Computed values

DFT (r2SCAN) predicts that AuSe2 (P2_1/m, No. 11) has a states at the Fermi level of 0.041 per eV per atom. DFT (r2SCAN) gives La2RhSi (Amm2, No. 38) a plasma frequency of 2.92 eV, a rms Fermi velocity of 2.79 ×10⁵ m/s, a resistivity times mean free path of 17.4 ×10⁻¹⁶ Ω m², a lowest plasma frequency of 2.10 eV, a highest plasma frequency of 3.31 eV and a resistivity times mean free path along best axis of 13.8 ×10⁻¹⁶ Ω m².